Calculated properties

We ran r²SCAN on HSE06 geometries on interstitial Fe in monoclinic HfO2 (P21/c) (charge 0, spin 1, about C1 symmetry, nucleus: Hf with 7 O at 2.09 to 2.25 Å and 1 Fe at 2.62 Å, 2.62 Å from the atom with the most spin) (remark: hardly checked against measurements for such a metal; the orbital term is left out, and may be large; the isotropic part lacks core polarization) and found that its isotropic hyperfine coupling constant of ¹⁷⁷Hf is -9.97 MHz and its axial hyperfine constant b of hafnium-177 with A∥ = a + 2b is -1.15 MHz.
We ran r²SCAN on HSE06 geometries on Sb on the Hf site (SbHf) in HfZrO₄ (Pc) (polar orthorhombic phase, Hf and Zr in alternate (001) planes, charge -2, spin 1/2, about C1 symmetry, nucleus: Hf with 7 O at 2.01 to 2.22 Å, 3.44 Å from the atom with the most spin) (remark: hardly checked against measurements for such a metal; this charge is never the stable one; a lower, rearranged state exists; the isotropic part lacks core polarization) and found that its isotropic hyperfine coupling constant of ¹⁷⁷Hf is 12.5 MHz and its axial hyperfine constant b of hafnium-177 with A∥ = a + 2b is -0.72 MHz.